ScSn₂ in No. 227 was studied in DFT (LDA), where its atomic volume equals 24.2 A^3/atom.
SnGe in No. 119 was studied in DFT-PBEsol, where its atomic volume equals 22.5 A^3/atom.
Within DFT-PBE, beta-tin nitride is found to have an atomic volume of 17.2 A^3/atom.
Ti₃MoCN in No. 44 (uniaxial strain ε = -3% along [010]) was studied in DFT-PBEsol, where its atomic volume equals 12.3 A^3/atom.
CoNiGeSi in No. 25 (ε_biax = -3% in the (100) plane) was studied in SevenNet-0 (machine-learned potential), where its atomic volume equals 12.2 A^3/atom.
Within DFT (LDA), famatinite-type Cu₃AsSe₄ (pressure: 6 GPa) is found to have an atomic volume of 19.1 A^3/atom.
LiSbTe2 in P4/mmm was studied in PET-OMat-S (machine-learned potential), where its atomic volume equals 28.6 A^3/atom.
Within PET-OMat-S (machine-learned potential), Mg₄CuSe₅ in No. 139 (ε_biax = +1.5% in the (001) plane) is found to have an atomic volume of 20.6 A^3/atom.